{"compound": "α-alumina", "space_group": "#167", "system": "Vac(Al)–Hf(Al), charge -3, spin 1/2, about C1 symmetry, nucleus: Al with 6 O at 1.81 to 2.03 Å, 3.57 Å from the atom with the most spin", "method": "HSE06 hybrid DFT", "remark": "the isotropic part lacks core polarization", "principal ²⁷Al hyperfine coupling of smallest magnitude [MHz]": 24.4, "²⁷Al principal hyperfine constant Aii (middle in magnitude) [MHz]": 24.7, "²⁷Al principal hyperfine constant Aii (largest in magnitude) [MHz]": 27.8}
{"compound": "w-aluminum nitride", "system": "Vac(N)–Li(Al), charge -2, spin 1/2, about Cs symmetry, nucleus: Al with 3 N at 1.90 to 1.92 Å, with the most spin", "method": "HSE06 hybrid DFT", "remark": "the isotropic part lacks core polarization", "principal ²⁷Al hyperfine coupling of smallest magnitude [MHz]": 438, "²⁷Al principal hyperfine constant Aii (middle in magnitude) [MHz]": 439, "²⁷Al principal hyperfine constant Aii (largest in magnitude) [MHz]": 513}